First-principles data

* KCu2Te2 (space group I4/mmm), (102) surface plane: DFT-r2SCAN surface energy 0.26 J/m²
* YGe2Si6O (space group R-3m), (10-11) surface plane: DFT-r2SCAN (remark: perhaps lowered by a distortion) surface energy 1.58 J/m²
* spinel magnesium cobaltite, (210) surface plane, spin polarization neglected: DFT-r2SCAN (remark: may be polar) surface energy 2.39 J/m²
* CrB2 (space group P63/mmc), (20-23) surface, no spin: DFT-r2SCAN surface energy 3.10 J/m²
* La3PdGa3Si2 (space group P-62m), (21-31) surface plane: DFT-r2SCAN surface energy 1.17 J/m²
* Sr21Nd6O26 (space group I4/mmm), (103) surface plane: DFT-r2SCAN surface energy 0.73 J/m²
* Fe5IrB2 (space group Amm2), (115) surface plane: DFT-r2SCAN surface energy 2.72 J/m²
* Sr4Sb2Se (space group Cc), (130) surface plane: r2SCAN+rVV10 (remark: may be polar) surface energy 0.73 J/m²
* SiB4CP4 (space group R3m), (10-11) surface plane: DFT-r2SCAN (remark: may be polar) surface energy 2.30 J/m²
* AgCdSbSe4 (space group I-4), (211) surface plane: r2SCAN+rVV10 surface energy 0.44 J/m²
* Hf5Si3B (space group P63/mcm), (11-20) surface: DFT-r2SCAN surface energy 2.16 J/m²
* ReCuAl2 (space group P4/mmm), (211) surface plane: DFT-r2SCAN surface energy 1.92 J/m²